* NH2/NH-terminated amorphous Si3N4 (4.3 NH2/nm², 4.3 NH/nm²), reaction [C4H10N]H* + Hf(NMe2)4 → [C4H10N]Hf(NMe2)3* + HNMe2 (Hf(NMe2)4 = tetrakis(dimethylamido)hafnium) at a full inhibitor layer of butylamine (bound by BuNH2 → C4H11N*; 1.7 per nm²), A = 1.16 nm² per cell: r2SCAN+rVV10 (remark: not checked against measurements; an unconfirmed saddle; its edge-sharing tetrahedra may be unusually reactive; one patch of a glass that a learned potential made; other bonds change too; the slab has a lower form) transition-state energy (relative to the separated reactants) -0.37 eV, activation barrier (from the adsorbed state) 0.83 eV
* w-aluminium nitride, C_i, charge 0, spin 1, about Cs symmetry, nucleus: N with 1 C at 1.31 Å and 2 Al at 1.81 to 1.86 Å, 1.31 Å from the atom with the most spin: HSE (remark: the ground state is unsure) net p spin on the atom (in its PAW sphere) 0.426 electrons
* Si(111) with a full layer of H, one on each top Si atom, etch step (*Si)3SiF + HF(g) + HF(g) → (*Si)2SiF2 + *SiH + HF(g) (HF breaking the Si-Si back bond, with a second HF as the proton's relay), surface area of 1.15 nm² per cell: RPBE//r2SCAN+rVV10 (remark: not checked against measurements) co-adsorption energy of both molecules before reaction (negative if bound) -0.25 eV, reaction energy (from the separated reactants to the separated products) -0.03 eV, reaction energy (from the separated reactants to the adsorbed products, before desorption) -0.10 eV, desorption energy of the gaseous product 0.07 eV
* amorphous SiO2 with 4.1×10¹⁴ OH/cm², reaction O-H* + Ti(NMe2)4 → O-Ti(NMe2)3* + HNMe2 (Ti(NMe2)4 = tetrakis(dimethylamido)titanium), supercell area 1.45 nm², p_gas = 10 Pa: transition-state theory on r2SCAN+rVV10 (remark: this method missed its lab check on sticking probabilities; a higher saddle may lie on the way; an unconfirmed saddle; one patch of a glass that a learned potential made; the saddle may be that of another motion; the slab has a lower form; with estimated vibrations) log10 of the net rate per site in s⁻¹, ignoring competing reactions (150 °C) 4.2, log10 of the net rate per site in s⁻¹, ignoring competing reactions (250 °C) 4.2, log10 of the net rate per site in s⁻¹, ignoring competing reactions (350 °C) 3.5, log10 of the net rate per site in s⁻¹, ignoring competing reactions (450 °C) 2.3
* bcc elemental magnesium, r2SCAN-relaxed structure: LAK (remark: the lattice has imaginary phonons at 295 K in one or more functionals) product ρλ of resistivity and mean free path (constant mean free path) 9.21 ×10⁻¹⁶ Ω m²
* gas-phase reaction Al(CH2CHCH2)(N(CH3)2)2 → AlH(CH2CHCH2)(N(CH3)2) + CH3NCH2: transition-state theory on CCSD(T)//PBE0-D3(BJ) with Lindemann falloff (remark: the same calculation in ωB97M-V missed its lab check on main-group rates) log10 of the rate constant in s⁻¹ (300 °C, in 100 Pa of N2) -3.0
* indium gallium zinc oxide (InGaZnO4) in P2/m, Li_Zn–Si_Ga pair, Ga and Zn ordered in rows, charge +1, spin 1/2, about C1 symmetry, nucleus: O with 1 Ga at 1.92 Å, 1 Li at 2.02 Å and 1 Zn at 2.03 Å, with the most spin: HSE principal ¹⁷O hyperfine value (smallest in size) 76.1 MHz, principal ¹⁷O hyperfine value (middle in size) 77.7 MHz, principal ¹⁷O hyperfine value (largest in size) -306 MHz, core-polarization part of the isotropic ¹⁷O hyperfine coupling 109 MHz
* reaction O2* → 2 O* on Ru(0001) precovered with 1.3 dmbd per nm², 1.59 nm² cell, dmbd: 2,3-dimethylbutadiene: harmonic transition-state theory on rev-vdW-DF2 (remark: this method missed its lab check on clean surfaces' barriers; an adsorbed state may be short-lived) log10 of the forward rate constant in s⁻¹ (200 °C) 13.0, log10 of the forward rate constant in s⁻¹ (300 °C) 13.0, log10 of the forward rate constant in s⁻¹ (400 °C) 13.0